{"formula": "water-solvated [Ni(H3SiO4)(OH)(H2O)4] complex", "case": "octahedral, triplet, ligand bound by 1 O, protonated at O ×3; ligand, in any protonation state: silicate", "xc": "ωB97M-V/SMD//B3LYP-D4 with no outer waters", "HOMO energy [eV]": -9.468, "LUMO energy (may be a diffuse state) [eV]": 0.507, "continuum solvation energy [kJ/mol]": -203.8, "dipole moment [D]": 12.01}
{"formula": "aqueous [Ba(C2H6O7P2)(H2O)6]", "case": "distorted capped square antiprismatic, singlet, ligand bound by 1 alcohol OH and 2 phosphoryl O, protonated at coordinated alcohol O and phosphoryl O ×2; ligand, in any protonation state: 1-hydroxyethane-1,1-diphosphonate", "xc": "ωB97M-V/SMD//B3LYP-D4 with no outer waters", "HOMO energy [eV]": -9.680, "LUMO energy (may be a diffuse state) [eV]": 0.303, "continuum solvation energy [kJ/mol]": -339.9, "dipole moment [D]": 30.73}
{"formula": "aqueous species Ba(H2O)9²⁺", "case": "capped square antiprismatic, singlet", "xc": "ωB97M-V/SMD//B3LYP-D4 with no outer waters", "HOMO energy [eV]": -11.828, "LUMO energy (may be a diffuse state) [eV]": 0.203, "continuum solvation energy [kJ/mol]": -790.1, "dipole moment (about the center of mass) [D]": 4.90}
{"formula": "[Ga(C4H5NO4)(H2O)3]⁺(aq)", "case": "octahedral, singlet, ligand bound by 1 amine N and 2 carboxyl O; ligand, in any protonation state: L-aspartate", "xc": "ωB97M-V/SMD//B3LYP-D4 with no outer waters", "HOMO energy [eV]": -10.384, "LUMO energy (may be a diffuse state) [eV]": 0.375, "continuum solvation energy [kJ/mol]": -529.1, "dipole moment (about the center of mass) [D]": 24.45}